Formula, Method, Remark, Thermochemical reaction threshold ΔE(0 K) [eV]
the gas-phase dissociative ionization e⁻ + SiH2(NH2)2 → SiH(NH2)2 + H⁺ + 2 e⁻, PBE0-D3(BJ)//ωB97X-D3(BJ), not checked against measurements, 17.38